Relaxed structures from a DFT study of interstitial Zn at the As core of the 90° Shockley partial in AlAs (F-43m)

They can include metastable forms and reference structures, such as a clean host or a free molecule. Learned potentials proposed many of the starting structures, and made any amorphous part.

The defect in the dipole's cell (Al288As288Zn, charge -2), relaxed in r2SCAN:
577
Lattice="19.6482 -19.728 0.0167 22.0094 19.728 -0.0284 0 0 16.0645" pbc="T T T"
As 20.435 -16.851 0.025
Al 22.732 -16.016 0.022
As 15.679 -13.553 0.015
As 22.631 -13.554 0.012
Al 18.006 -12.733 0.014
As 10.985 -10.288 0.017
As 17.981 -10.271 0.009
Al 20.306 -9.448 0.006
As 20.351 -6.988 0.006
Al 29.539 -6.206 -0.001
Al 8.619 -6.123 0.015
As 8.533 -3.666 0.021
As 22.804 -3.696 0
Al 31.893 -3.063 0.038
Al 3.852 -2.861 0.012
Al 18.214 -2.88 0.002
As 18.566 -0.437 -0.005
As 38.326 -0.434 0.021
Al 1.194 0.428 0.031
Al 7.944 0.411 0.039
As 35.482 2.849 0.012
As 21.17 2.867 -0.007
Al 37.803 3.716 -0.002
Al 16.674 3.753 -0.006
As 16.745 6.194 -0.012
As 23.62 6.169 -0.011
Al 32.973 6.94 -0.007
Al 19.045 6.99 -0.01
Al 25.946 6.998 -0.013
As 19.075 9.437 -0.014
As 25.995 9.462 -0.013
Al 21.374 10.272 -0.015
Al 28.321 10.289 -0.016
As 21.351 12.727 -0.02
As 28.307 12.753 -0.016
Al 23.653 13.564 -0.017
As 23.558 16.02 -0.021
Al 18.932 16.825 -0.014
As 3.512 -0.412 0.082
As 32.398 -0.66 0.283
Al 13.964 0.617 0.257
Al 11.646 0.614 1.368
As 34.591 -0.643 1.642
As 12.265 -3.586 1.862
Al 35.147 -3.048 1.919
As 10.955 2.939 1.922
As 16.973 -16.839 2.04
Al 19.291 -16.013 2.038
As 19.17 -13.556 2.025
As 26.058 -13.515 1.993
Al 14.46 -12.78 2.022
Al 21.483 -12.732 2.02
As 14.47 -10.295 2.016
As 21.454 -10.273 2.014
As 28.331 -10.263 1.992
Al 16.809 -9.46 2.02
Al 30.644 -9.5 1.999
Al 9.824 -9.409 2.021
Al 23.762 -9.435 2.011
As 30.635 -7.069 2.006
As 16.858 -6.99 2.023
As 23.8 -6.98 2.009
As 9.847 -6.913 2.019
Al 32.954 -6.36 2.019
Al 19.199 -6.168 2.016
Al 26.112 -6.155 2.001
Al 12.197 -6.072 1.954
As 32.922 -3.955 2.041
As 5.056 -3.667 2.031
As 19.334 -3.707 2.022
As 26.214 -3.699 2
Al 21.677 -2.866 2.008
Al 28.53 -2.885 2.001
Al 14.706 -2.828 1.989
As 21.978 -0.414 2.011
As 28.756 -0.424 1.961
Al 17.532 0.396 2.033
Al 24.322 0.429 1.977
Al 31.07 0.38 2.03
Al 39.468 0.456 1.964
As 31.718 2.787 2.025
As 4.221 2.874 2.014
As 17.752 2.857 2
As 24.648 2.882 1.989
Al 34.162 3.536 1.995
Al 20.054 3.695 2.007
Al 27.009 3.693 1.964
Al 6.482 3.765 1.97
Al 13.222 3.8 1.967
As 34.136 6.05 2.006
As 13.286 6.237 1.993
As 20.17 6.154 2
As 27.112 6.165 1.985
Al 8.707 7.027 1.956
Al 15.598 6.984 1.995
Al 22.479 6.992 1.999
Al 29.458 6.972 1.97
As 15.615 9.426 1.99
As 22.525 9.454 1.996
As 29.506 9.458 1.983
Al 17.917 10.234 1.991
Al 24.839 10.291 1.996
As 17.899 12.681 1.979
As 24.825 12.754 1.996
Al 20.187 13.527 1.986
Al 27.144 13.597 1.997
As 20.101 15.983 1.976
Al 22.378 16.84 1.985
As 22.103 19.3 1.989
Al 7.377 -2.787 2.064
As 15.259 -0.43 2.063
Al 4.676 0.431 2.076
As 7.053 -0.336 2.186
As 11.79 -0.391 3.678
As 36.331 -3.788 3.944
Al 11.209 -2.765 3.93
Al 22.732 -16.023 4.043
As 15.663 -13.567 4.037
As 22.622 -13.565 4.03
Al 17.995 -12.749 4.034
Al 24.922 -12.728 4.019
As 10.981 -10.287 4.026
As 17.975 -10.288 4.026
As 24.889 -10.274 4.017
Al 20.299 -9.459 4.023
Al 27.194 -9.459 4.006
Al 13.307 -9.426 4.019
As 20.348 -7 4.02
As 27.201 -7.016 4.013
As 13.339 -6.931 3.996
Al 22.666 -6.156 4.016
Al 29.509 -6.248 4.015
Al 15.698 -6.14 4.03
Al 8.692 -6.012 4.03
As 29.523 -3.814 4.023
As 15.802 -3.671 4.04
As 22.796 -3.7 4.016
As 8.728 -3.495 4.041
Al 31.813 -3.081 4.029
Al 3.82 -2.871 4.032
Al 18.185 -2.868 4.027
Al 25.118 -2.859 4.01
As 38.462 -0.471 3.958
As 3.474 -0.418 4.036
As 25.388 -0.405 4.004
Zn 34.065 -0.387 4.019
Al 1.149 0.417 4.042
Al 14.085 0.387 4.038
Al 20.88 0.412 4.042
Al 27.708 0.437 3.991
As 14.31 2.862 3.961
As 21.185 2.866 4.012
As 28.126 2.881 3.999
As 7.558 3.021 4.003
Al 16.612 3.675 3.998
Al 23.512 3.708 4.003
Al 30.501 3.684 3.994
Al 37.796 3.71 4.027
Al 9.857 3.796 3.953
As 16.718 6.133 3.998
As 9.852 6.242 3.957
As 23.635 6.173 4.003
As 30.598 6.154 3.997
Al 32.951 6.946 3.997
Al 12.151 7.027 3.998
Al 19.02 6.963 4.006
Al 25.963 7.006 3.996
As 19.058 9.42 4.001
As 12.151 9.463 3.999
As 26.019 9.478 3.999
Al 14.472 10.206 4.007
Al 21.361 10.258 4.003
Al 28.35 10.323 3.992
As 14.468 12.636 4.011
As 21.335 12.715 4.001
As 28.369 12.809 3.996
Al 16.747 13.486 3.978
Al 23.637 13.553 4.001
As 23.532 16.011 4.002
Al 18.948 16.78 3.984
As 20.428 -16.86 4.051
As 31.781 -0.66 4.064
As 18.547 -0.423 4.088
As 35.433 2.863 4.051
Al 8.063 0.626 4.277
Al 36.356 0.605 4.317
Al 10.377 0.612 5.387
As 10.973 2.948 5.939
As 19.14 -13.597 6.045
As 26.061 -13.511 6.039
Al 14.442 -12.802 6.048
Al 21.458 -12.755 6.04
As 14.463 -10.312 6.025
As 21.439 -10.292 6.032
As 28.345 -10.252 6.01
Al 16.801 -9.479 6.034
Al 30.657 -9.468 6.022
Al 9.822 -9.409 6.032
Al 23.749 -9.444 6.022
As 16.861 -7.01 6.025
As 23.789 -6.987 6.026
As 30.665 -7.027 6.021
As 9.845 -6.915 6.035
Al 32.979 -6.267 6.025
Al 19.198 -6.18 6.028
Al 26.101 -6.157 6.022
Al 12.193 -6.072 6.022
As 33.006 -3.827 6.014
As 5.032 -3.703 6.026
As 19.336 -3.721 6.025
As 26.199 -3.7 6.029
As 12.255 -3.583 6.023
Al 35.302 -3.041 6.018
Al 21.676 -2.876 6.027
Al 28.507 -2.873 6.029
Al 7.34 -2.809 6.032
As 22.001 -0.427 6.035
As 28.701 -0.409 6.048
Al 24.315 0.434 6.027
As 31.64 2.823 6.003
As 4.216 2.879 6.036
As 17.729 2.854 6.016
As 24.638 2.886 6.021
Al 13.26 3.734 5.978
Al 20.045 3.682 6.016
Al 26.984 3.716 6.017
Al 6.485 3.767 6.036
As 20.166 6.145 6.013
As 34.103 6.079 6.011
As 13.284 6.186 5.993
As 27.104 6.182 6.014
Al 8.714 7.029 5.976
Al 15.595 6.957 6.006
Al 22.479 6.981 6.012
Al 29.442 7.003 6.01
As 15.622 9.397 6.004
As 22.522 9.443 6.009
As 29.498 9.479 6.009
Al 17.912 10.242 6.005
Al 24.838 10.274 6.009
As 17.887 12.695 6.002
As 24.815 12.735 6.006
Al 20.179 13.535 6.009
Al 27.132 13.57 6.002
As 20.077 15.986 6.016
Al 22.359 16.84 6.013
As 22.069 19.297 6.036
As 16.913 -16.937 6.063
Al 19.237 -16.063 6.059
Al 14.666 -2.803 6.066
As 35.455 -0.606 6.121
As 6.774 -0.409 6.104
Al 4.505 0.418 6.075
Al 17.362 0.407 6.082
Al 31.011 0.408 6.051
Al 34.064 3.583 6.053
As 14.976 -0.354 6.19
Al 39.339 0.313 6.153
As 10.233 -0.406 7.68
Al 10.848 -2.788 7.937
As 15.599 -13.688 8.049
As 22.626 -13.561 8.043
Al 17.937 -12.806 8.048
Al 24.915 -12.688 8.031
As 10.976 -10.277 8.046
As 17.949 -10.326 8.042
As 24.898 -10.24 8.03
Al 20.278 -9.479 8.04
Al 13.313 -9.449 8.032
Al 27.209 -9.43 8.016
As 13.367 -6.971 8.008
As 20.334 -7.013 8.041
As 27.238 -6.979 8.023
Al 15.717 -6.163 8.034
Al 22.656 -6.167 8.038
Al 29.549 -6.183 8.023
Al 8.618 -6.127 8.047
As 15.853 -3.705 8.03
As 22.784 -3.707 8.043
As 29.622 -3.729 8.016
Al 3.842 -2.867 8.047
Al 18.214 -2.882 8.038
Al 25.107 -2.861 8.043
Al 31.928 -2.947 8.009
As 32.135 -0.483 7.964
As 18.571 -0.439 8.033
Al 20.892 0.411 8.037
As 7.623 2.885 8.014
As 21.176 2.865 8.03
As 28.122 2.886 8.037
As 14.393 3.015 8.013
Al 37.666 3.529 8.037
Al 23.505 3.704 8.037
Al 30.501 3.688 8.029
Al 9.875 3.779 7.953
Al 16.678 3.75 8.026
As 9.846 6.224 7.979
As 16.749 6.191 8.022
As 23.624 6.166 8.027
As 30.595 6.159 8.026
Al 12.152 6.999 8.001
Al 19.046 6.995 8.019
Al 25.952 6.991 8.033
Al 32.946 6.956 8.029
As 12.15 9.44 8.005
As 19.072 9.445 8.014
As 25.996 9.456 8.024
Al 14.469 10.19 8.005
Al 21.374 10.272 8.018
Al 28.323 10.283 8.028
As 14.467 12.62 7.997
As 21.345 12.726 8.017
As 28.307 12.748 8.02
Al 16.745 13.473 8.03
Al 23.649 13.559 8.017
As 23.548 16.013 8.017
Al 18.959 16.874 8.036
As 20.429 -16.871 8.058
Al 22.723 -16.023 8.054
As 36.363 -3.816 8.069
As 8.532 -3.67 8.052
As 38.086 -0.483 8.077
As 3.494 -0.419 8.121
As 25.37 -0.405 8.06
Al 1.163 0.403 8.085
Al 7.945 0.408 8.072
Al 27.684 0.444 8.075
Al 34.444 0.362 8.137
As 35.218 2.734 8.061
Al 13.966 0.616 8.286
Al 11.647 0.612 9.398
As 12.264 -3.585 9.892
As 19.152 -13.58 10.049
As 26.061 -13.512 10.022
Al 21.466 -12.743 10.046
As 14.468 -10.304 10.043
As 21.45 -10.282 10.044
As 28.336 -10.254 10.021
Al 16.803 -9.468 10.049
Al 30.648 -9.488 10.028
Al 23.76 -9.436 10.042
As 30.644 -7.054 10.028
As 23.806 -6.98 10.041
Al 32.962 -6.345 10.014
Al 12.196 -6.071 9.984
Al 26.12 -6.148 10.034
As 32.952 -3.935 9.987
As 26.235 -3.693 10.038
Al 28.554 -2.872 10.031
Al 14.704 -2.827 10.02
Al 31.116 0.403 9.958
Al 39.351 0.352 9.958
As 31.677 2.824 10.033
As 4.225 2.873 10.039
As 10.956 2.938 9.954
As 17.753 2.858 10.034
Al 20.055 3.696 10.041
Al 6.485 3.768 9.998
Al 13.223 3.799 9.998
As 34.111 6.1 10.047
As 13.287 6.235 10.025
As 20.17 6.155 10.029
As 27.112 6.169 10.047
Al 8.709 7.033 9.986
Al 15.599 6.982 10.028
Al 22.48 6.993 10.035
As 15.616 9.423 10.026
As 22.525 9.454 10.029
As 29.505 9.458 10.039
Al 17.917 10.231 10.028
Al 24.84 10.29 10.032
As 17.899 12.675 10.032
As 24.825 12.753 10.029
Al 20.183 13.532 10.028
Al 27.143 13.595 10.032
As 20.093 15.978 10.03
Al 22.365 16.84 10.025
As 22.046 19.289 10.035
As 16.942 -16.908 10.051
Al 19.248 -16.042 10.05
Al 14.451 -12.793 10.053
Al 9.822 -9.407 10.062
As 16.857 -6.996 10.054
As 9.846 -6.912 10.052
Al 19.196 -6.172 10.05
As 5.055 -3.669 10.063
As 19.331 -3.709 10.059
Al 35.184 -3.052 10.078
Al 21.673 -2.866 10.056
Al 7.377 -2.789 10.095
As 15.258 -0.43 10.095
As 21.972 -0.414 10.073
As 28.805 -0.415 10.065
Al 4.676 0.429 10.103
Al 17.531 0.397 10.066
Al 24.314 0.432 10.088
As 24.647 2.884 10.052
Al 34.093 3.609 10.062
Al 27.008 3.698 10.074
Al 29.458 6.972 10.061
As 7.053 -0.338 10.217
As 34.672 -0.644 10.416
As 32.453 -0.642 11.707
As 11.789 -0.392 11.707
Al 24.928 -12.718 12.045
As 24.903 -10.261 12.045
Al 13.311 -9.418 12.045
Al 27.209 -9.438 12.034
As 27.236 -6.99 12.04
As 13.34 -6.925 12.025
Al 22.677 -6.15 12.049
Al 29.547 -6.197 12.037
As 29.6 -3.751 12.042
Al 31.917 -3.046 11.985
Al 11.209 -2.765 11.961
As 38.341 -0.439 12.031
As 14.308 2.862 11.993
As 35.457 2.855 12.023
As 7.558 3.023 12.033
Al 16.609 3.676 12.031
Al 37.787 3.693 12.021
Al 9.858 3.798 11.983
As 16.716 6.134 12.033
As 9.852 6.244 11.987
As 23.632 6.179 12.043
Al 12.151 7.031 12.028
Al 19.02 6.958 12.036
Al 25.959 7.014 12.047
As 19.062 9.411 12.032
As 12.15 9.468 12.027
As 26.019 9.484 12.038
Al 14.468 10.22 12.033
Al 21.361 10.259 12.037
Al 28.351 10.326 12.04
As 14.459 12.655 12.029
As 21.338 12.716 12.036
As 28.37 12.811 12.033
Al 16.75 13.475 12.04
Al 23.638 13.557 12.034
As 23.536 16.013 12.035
Al 18.938 16.826 12.026
As 20.431 -16.854 12.06
Al 22.733 -16.017 12.062
As 15.676 -13.571 12.056
As 22.628 -13.558 12.053
Al 17.999 -12.745 12.057
As 10.982 -10.275 12.067
As 17.982 -10.282 12.053
Al 20.305 -9.454 12.052
As 20.357 -6.994 12.051
Al 15.699 -6.136 12.059
Al 8.693 -6.012 12.064
As 36.343 -3.811 12.074
As 15.799 -3.668 12.071
As 22.816 -3.695 12.05
As 8.729 -3.496 12.072
Al 3.821 -2.867 12.062
Al 18.181 -2.865 12.061
Al 25.144 -2.848 12.057
As 3.474 -0.415 12.061
As 18.535 -0.42 12.125
As 25.478 -0.403 12.069
Al 1.148 0.42 12.05
Al 14.083 0.387 12.07
Al 20.865 0.417 12.088
Al 36.048 0.438 12.095
As 28.179 2.845 12.077
As 21.18 2.87 12.051
Al 30.579 3.596 12.09
Al 23.507 3.715 12.055
As 30.629 6.096 12.069
Al 32.962 6.961 12.058
Al 27.863 0.372 12.177
Al 8.067 0.628 12.304
Al 10.378 0.614 13.418
As 28.344 -10.251 14.041
Al 32.968 -6.266 14.05
Al 26.124 -6.148 14.049
As 32.958 -3.828 14.048
Al 35.2 -2.922 14.046
Al 28.556 -2.808 14.049
Al 32.66 0.331 14.038
As 17.721 2.855 14.049
As 10.971 2.951 13.97
Al 13.258 3.736 14.01
Al 20.036 3.685 14.049
As 20.161 6.145 14.046
As 13.282 6.189 14.024
Al 8.713 7.03 14.006
Al 15.59 6.966 14.038
Al 22.471 6.986 14.046
As 15.615 9.409 14.035
As 22.521 9.446 14.042
As 29.506 9.462 14.046
Al 17.918 10.221 14.039
Al 24.834 10.282 14.042
As 17.904 12.665 14.036
As 24.817 12.741 14.038
Al 20.183 13.541 14.041
Al 27.133 13.578 14.034
As 20.087 16.002 14.042
Al 22.369 16.852 14.043
As 16.96 -16.856 14.075
Al 19.278 -16.025 14.073
As 19.167 -13.562 14.069
As 26.06 -13.508 14.068
Al 14.495 -12.744 14.062
Al 21.481 -12.735 14.065
As 14.487 -10.269 14.051
As 21.456 -10.274 14.061
Al 16.823 -9.451 14.06
Al 30.654 -9.465 14.05
Al 9.824 -9.408 14.073
Al 23.764 -9.431 14.051
As 16.872 -6.988 14.054
As 23.809 -6.976 14.055
As 30.659 -7.025 14.052
As 9.845 -6.915 14.071
Al 19.209 -6.167 14.057
Al 12.194 -6.072 14.054
As 5.036 -3.697 14.056
As 19.344 -3.711 14.054
As 26.251 -3.698 14.052
As 12.253 -3.583 14.056
Al 21.686 -2.869 14.054
Al 7.345 -2.805 14.063
Al 14.663 -2.803 14.099
As 29.177 -0.457 14.055
As 6.779 -0.405 14.132
As 22.011 -0.421 14.063
As 35.031 -0.449 14.067
Al 4.512 0.424 14.096
Al 17.349 0.409 14.116
Al 24.336 0.428 14.051
Al 39.397 0.42 14.053
As 31.926 2.74 14.051
As 4.212 2.884 14.062
As 24.656 2.885 14.055
Al 34.254 3.649 14.051
Al 27.015 3.708 14.057
Al 6.483 3.77 14.065
As 34.179 6.129 14.052
As 27.113 6.178 14.051
Al 29.46 6.978 14.052
As 22.088 19.314 14.058
As 14.967 -0.354 14.224
As 10.233 -0.404 15.712
Al 27.835 0.37 15.918
Al 27.207 -9.439 16.05
As 13.369 -6.968 16.042
As 36.339 -3.817 16.018
Al 25.132 -2.852 16.045
Al 10.849 -2.786 15.971
As 25.457 -0.405 16.039
Al 36.024 0.43 16.049
As 28.192 2.841 16.034
As 7.619 2.887 16.046
As 14.389 3.016 16.045
Al 30.604 3.582 16.03
Al 9.873 3.781 15.985
As 30.636 6.086 16.036
As 9.845 6.226 16.011
Al 12.152 7.003 16.032
As 12.149 9.445 16.036
Al 14.465 10.207 16.039
As 14.456 12.644 16.038
Al 16.747 13.466 16.031
Al 24.919 -12.688 16.064
As 24.897 -10.241 16.063
Al 13.319 -9.444 16.064
As 27.23 -6.993 16.058
Al 15.72 -6.159 16.065
Al 22.673 -6.153 16.063
As 29.58 -3.764 16.057
As 15.853 -3.702 16.062
Al 20.885 0.413 16.055
Al 23.498 3.707 16.051
